Calculated properties

a (010)-oriented In2AlAsSb2 surface (Imm2) (film 13.2 angstroms in thickness) was studied in DFT-PBEsol, where its electron affinity equals 4.18 eV.
a (11-20)-oriented rhombohedral Al4C3 surface (film 5.0 angstroms in thickness) was studied in DFT-PBE, where its electron affinity equals 4.37 eV.
a (11-20)-oriented Ge5Si2C surface (P3m1) (film 7.5 angstroms in thickness) was studied in DFT-PBEsol, where its electron affinity equals 4.51 eV.
Within DFT-PBE, the (11-20) surface of In2NP (P3m1) (5.8 Å film) is found to have an electron affinity of 4.61 eV.
A sheet of Pt4Se3STe4 was studied in DFT-PBE (remark: doubtful), where its electron affinity equals 4.75 eV.
a (110)-oriented chalcopyrite CuAlSe2 surface (film 3.9 angstroms in thickness) was studied in DFT-PBEsol, where its electron affinity equals 3.39 eV.
Within HSE06@PBE, a (001)-oriented monoclinic ZrO2 surface (P21/c) (film 5.2 angstroms in thickness) is found to have an electron affinity of 2.43 eV. In experiments on ZrO2 (phase not stated), the electron affinity is 2.5 eV.
a (010)-oriented SnSi5 surface (Imm2) (17.8 Å layer with hydrogen surface passivation) was studied in DFT-HSE06, where its electron affinity equals 3.48 eV.
A (11-20) film of HfSiC2 (about 10 Å thick (on the ordered crystal's own axes)) was studied in DFT-PBEsol, where its electron affinity equals 2.99 eV.
a (11-20)-oriented KYS2 surface (R-3m) (film 10.1 angstroms in thickness) was studied in HSE06@PBE, where its electron affinity equals 1.92 eV.
a (11-20)-oriented ordered Cd0.5Zn0.5Se surface (P3m1) (film 6.2 angstroms in thickness) was studied in DFT (LDA), where its electron affinity equals 4.20 eV.
A sheet of Sb2Se2Te (R3m) (3 layers) was studied in PBE0@PBE (remark: doubtful), where its electron affinity equals 5.04 eV.